Within PBE0, ordered MoSSe0.5Te0.5 (P3m1, #156) (under biaxial strain of +0.5% in the (0001) plane) is found to have a calculated smallest direct gap of 2.215 eV. layered LiCoO2 (R-3m) was studied in hybrid DFT (HSE06), where its calculated smallest direct gap equals 4.085 eV.